crystal; space group; system; theory; remark; result
ordered ReS₀.₅Se₀.₅Te; P-1, no. 2; -; rVV10; -; "hole mass (harmonic mean over directions) 0.577 m_e; shear modulus (Hill average) 29.07 GPa; Young's modulus (Hill average) 73.02 GPa; Poisson's ratio (Hill average) 0.256"
ordered Ga₀.₂Al₀.₈P₀.₂As₀.₈(100) surface; Imm2, no. 44; slab thickness = 8.0 Å; r²SCAN+D3(BJ); doubtful: it includes the strain energy of another functional's geometry; surface energy 1.0 J/m2